compound	space group	case	experimental value	functional	remark	result
KNaTaWO₆	R3̄m, no. 166	-	-	r2SCAN meta-GGA	-	volume 12.2 Å³/atom
BiHgSbS4	C2/m	-	-	HSE06 with spin-orbit coupling where it matters	-	electron effective mass 0.41 m_e
Zr₂Al₄C₅	R3̄m, no. 166	-	-	r2SCAN+D4	-	density 4.43 g/cm³; energy above competing phases 30 meV/atom; states at Fermi level 0.17 per eV per atom
ZnAl₄As₄Se	R3m, no. 160	temperature: 300, mass of: Zn, mass: 27.0	-	Boltzmann equation in PET-MAD, on a structure that the potential relaxed and DFT didn't, with Zn's mass set to 27	-	share of the lattice thermal conductivity that is tunnelling between modes at 300 K by the Boltzmann equation in a learned potential, with one element's mass changed 0.44 %; share of the heat-carrying phonons' scattering that is by four-phonon collisions at 300 K by the Boltzmann equation in a learned potential, with one element's mass changed 14.2 %; free path beyond which half of the heat is carried at 300 K by the Boltzmann equation in a learned potential, with one element's mass changed 290.1 nm; lattice thermal conductivity along a at 300 K by the Boltzmann equation in a learned potential, with one element's mass changed 43.31 W/(m K); lattice thermal conductivity along b at 300 K by the Boltzmann equation in a learned potential, with one element's mass changed 43.31 W/(m K); lattice thermal conductivity along c at 300 K by the Boltzmann equation in a learned potential, with one element's mass changed 33.56 W/(m K)
CsSmHgTe3	Cmcm	-	-	HSE06 hybrid DFT	4f levels left out	calculated least direct gap 1.71 eV; calculated band gap with spin-orbit coupling 1.48 eV
Li₂HgSiSe₄	I4̄2m, no. 121	carriers: holes, per-atom: 0.05	-	r2SCAN meta-GGA	-	logarithmic mean energy of the phonons that couple with 0.05 holes per atom in r2SCAN 9.4 meV
PdTe₃	R3̄m, no. 166	-	-	r2SCAN+rVV10	-	plasma frequency along a 7.20 eV; plasma frequency along b 7.20 eV; plasma frequency along c 8.20 eV; highest plasma frequency of any direction 8.20 eV
CuPt-type InGaAs₂	-	temperature: 300	In0.5Ga0.5As (alloy, F-43m): thermal conductivity = 0.05 W/(cm K) (polycrystal, lattice part, minimum of the alloy series)	r2SCAN+rVV10	-	lattice thermal conductivity along c at 300 K by the Boltzmann equation in r2SCAN 17.61 W/(m K)